zirconium monosilicide (space group No. 63), one added atom of zirconium, having taken the site of one Si, which it pushed off / RPBE + dilute-defect thermodynamics (remark: not checked against measurements; may not be converged with the cell's size) / low-T effective defect formation energy, E$_f$^eff, for the on-stoichiometry crystal: 7.71 eV